Computed values

- reaction CH4* → CH3* + H* on Ir(211) precovered with 8.2 CH3 per nm², 1.09 nm² of surface per periodic cell: harmonic transition-state theory on rev-vdW-DF2 (remark: this method missed its lab check on clean surfaces' barriers; the barrier may be too high, as the path starts above the reactants' lowest state) log10 of the forward rate coefficient in s⁻¹ at 200 °C -3.5, log10 of the forward rate coefficient in s⁻¹ at 300 °C -1.2, log10 of the forward rate coefficient in s⁻¹ at 400 °C 0.3, log10 of the reverse rate constant in s⁻¹ at 300 °C, per site at unit coverages 8.2, log10 of the reactive sticking probability at 300 °C, assuming no blocking by the layer -12.6
- the reaction Mo((CH3)3CN)2Cl2* → Mo(CH3C(CH2)(CH3)N)((CH3)3CN)Cl2* + H* on Mo(110) precovered with 11.4 Si per nm², 1.75 nm² cell: harmonic transition-state theory on rev-vdW-DF2 (remark: this method missed its lab check on clean surfaces' barriers; the surface itself rearranges; an adsorbed state may be short-lived; may be too fast, as any rise to the separated fragments isn't counted) log10 of the forward rate coefficient in s⁻¹ at 200 °C -4.8, log10 of the forward rate coefficient in s⁻¹ at 300 °C -1.8, log10 of the forward rate coefficient in s⁻¹ at 400 °C 0.3
- elementary step N2O* ⟶ NO* + N* on a Ru(0001) surface precovered with 2,3-dimethylbutadiene at 1.3 nm⁻², 1.59 nm² cell, dmbd: 2,3-dimethylbutadiene: harmonic transition-state theory on r2SCAN+rVV10//rev-vdW-DF2 (remark: the same calculation in rev-vdW-DF2 missed its lab check on clean surfaces' barriers) log10 of the forward rate coefficient in s⁻¹ at 200 °C 13.0, log10 of the forward rate coefficient in s⁻¹ at 300 °C 13.0, log10 of the forward rate coefficient in s⁻¹ at 400 °C 13.0, log10 of the reverse rate constant in s⁻¹ at 300 °C, per site at unit coverages -7.5, log10 of the reactive sticking probability at 300 °C, assuming no blocking by the layer 0.0
- Cl abstraction from ZrCl4* by adsorbed Al(CH3CH(CH2)CH3)2, giving Al(CH3CH(CH2)CH3)2Cl* and ZrCl3*, on D023-structured ZrAl3(110) with Al termination: harmonic transition-state theory on optB88-vdW//rev-vdW-DF2 (remark: the same calculation in rev-vdW-DF2 missed its lab check on barriers; further bonds break past the saddle) lg(kf/s⁻¹) at 200 °C, site-normalised, unit coverages 2.0, lg(kf/s⁻¹) at 300 °C, site-normalised, unit coverages 3.9, lg(kf/s⁻¹) at 400 °C, site-normalised, unit coverages 5.2, log10 of the reverse rate constant in s⁻¹ at 300 °C, per site at unit coverages 8.9
- N2O(ads) → NO(ads) + N(ads) on MeCp-covered Rh(111) (1.9 MeCp/nm²), 1.57 nm² of surface per periodic cell: harmonic transition-state theory on r2SCAN+rVV10//rev-vdW-DF2 (remark: the same calculation in rev-vdW-DF2 missed its lab check on clean surfaces' barriers; the slab's lower magnetic state isn't used) log10 of the forward rate coefficient in s⁻¹ at 200 °C 9.4, log10 of the forward rate coefficient in s⁻¹ at 300 °C 9.9, log10 of the forward rate coefficient in s⁻¹ at 400 °C 10.3, log10 of the reverse rate constant in s⁻¹ at 300 °C, per site at unit coverages -6.1, log10 of the reactive sticking probability at 300 °C, assuming no blocking by the layer 0.0
- the reaction RuH2(PF3)4* → RuH(PF3)4* + H* on Al-terminated RuAl(100) precovered with 13.6 H per nm², 1.61 nm² cell: harmonic transition-state theory on r2SCAN+rVV10//rev-vdW-DF2 (remark: the same calculation in rev-vdW-DF2 missed its lab check on clean surfaces' barriers; an adsorbed state may be short-lived; it may split as it lands; only an estimate, as no saddle converged; may be too fast, as any rise to the separated fragments isn't counted) log10 of the forward rate coefficient in s⁻¹ at 200 °C 9.5, log10 of the forward rate coefficient in s⁻¹ at 300 °C 10.0, log10 of the forward rate coefficient in s⁻¹ at 400 °C 10.4
- SiBrI2* → SiBrI* + I* on the Mo/Si-terminated (110) surface of tetragonal MoSi2: harmonic transition-state theory on rev-vdW-DF2 (remark: this method missed its lab check on barriers; further bonds break past the saddle) log10 of the forward rate coefficient in s⁻¹ at 200 °C 11.2, log10 of the forward rate coefficient in s⁻¹ at 300 °C 11.4, log10 of the forward rate coefficient in s⁻¹ at 400 °C 11.5, log10 of the reverse rate constant in s⁻¹ at 300 °C, per site at unit coverages 9.6
- the reaction Cu(hfac)2* + H* → Cu(hfac)* + Hhfac* on Al/Cu-terminated η2-CuAl(001) (axes b < c < a), Hhfac: hexafluoroacetylacetone (enol), hfac: hexafluoroacetylacetonate: harmonic transition-state theory on optB88-vdW//rev-vdW-DF2 (remark: the same calculation in rev-vdW-DF2 missed its lab check on barriers) lg(kf/s⁻¹) at 200 °C, site-normalised, unit coverages -4.5, lg(kf/s⁻¹) at 300 °C, site-normalised, unit coverages -1.3, lg(kf/s⁻¹) at 400 °C, site-normalised, unit coverages 0.9, log10 of the reverse rate constant in s⁻¹ at 300 °C, per site at unit coverages -8.5
- surface dissociation step CHN(CH)CH2CHN* + * → CHN(CH)CHCHN* + H* on Co/Si-terminated CoSi2(110): harmonic transition-state theory on optB88-vdW//rev-vdW-DF2 (remark: the same calculation in rev-vdW-DF2 missed its lab check on barriers) log10 of the forward rate coefficient in s⁻¹ at 200 °C 5.2, log10 of the forward rate coefficient in s⁻¹ at 300 °C 6.6, log10 of the forward rate coefficient in s⁻¹ at 400 °C 7.6, log10 of the reverse rate constant in s⁻¹ at 300 °C, per site at unit coverages 5.5
- the reaction W(CH3)(CH)* → W(CH3)* + CH* on W(110): harmonic transition-state theory on r2SCAN+rVV10//rev-vdW-DF2 (remark: the same calculation in rev-vdW-DF2 missed its lab check on barriers) log10 of the forward rate coefficient in s⁻¹ at 200 °C 4.5, log10 of the forward rate coefficient in s⁻¹ at 300 °C 6.2, log10 of the forward rate coefficient in s⁻¹ at 400 °C 7.5, log10 of the reverse rate constant in s⁻¹ at 300 °C, per site at unit coverages 5.3
- oxygen loss from adsorbed HCHO (HCHO* → CH2* + O*) on the Si/Ti-terminated C54-TiSi2(131) slab with bulk axes a < b < c: harmonic transition-state theory on RPBE//rev-vdW-DF2 log10 of the forward rate coefficient in s⁻¹ at 200 °C 4.5, log10 of the forward rate coefficient in s⁻¹ at 300 °C 6.0, log10 of the forward rate coefficient in s⁻¹ at 400 °C 7.0, log10 of the reverse rate constant in s⁻¹ at 300 °C, per site at unit coverages -6.5, log10 of the reaction probability per gas-surface collision at 300 °C 0.0
- reaction AlCpI2* → AlCpI* + I* on Al/Cu-terminated θ-CuAl2(101): harmonic transition-state theory on RPBE//rev-vdW-DF2 log10 of the forward rate coefficient in s⁻¹ at 200 °C 12.7, log10 of the forward rate coefficient in s⁻¹ at 300 °C 12.7, log10 of the forward rate coefficient in s⁻¹ at 400 °C 12.7, log10 of the reaction probability per gas-surface collision at 300 °C -0.2
- reaction Ni(tmeda)Cl2* → NiCl2* + tmeda* on Al/Ni-terminated NiAl(110) precovered with 6.1 Cl per nm², 1.64 nm² cell, tmeda: tetramethylethylenediamine: harmonic transition-state theory on RPBE//rev-vdW-DF2 (remark: the barrier may be too high, as the path starts above the reactants' lowest state; the search may have missed a lower arrangement of the layer; the path may rise further; only an estimate, as no saddle converged; may be too fast, as any rise to the separated fragments isn't counted; may be bound too weakly, as this method favours another spin) log10 of the forward rate coefficient in s⁻¹ at 200 °C -2.0, log10 of the forward rate coefficient in s⁻¹ at 300 °C 0.5, log10 of the forward rate coefficient in s⁻¹ at 400 °C 2.3
- elementary step AlH(acac)* → AlH* + acac* over the Pt(111) slab, acac: acetylacetonate: harmonic transition-state theory on r2SCAN+rVV10//rev-vdW-DF2 (remark: the same calculation in rev-vdW-DF2 missed its lab check on barriers; a pose with a barely broken bond is lower; DFT didn't follow the whole path) log10 of the forward rate coefficient in s⁻¹ at 200 °C -0.3, log10 of the forward rate coefficient in s⁻¹ at 300 °C 2.3, log10 of the forward rate coefficient in s⁻¹ at 400 °C 4.1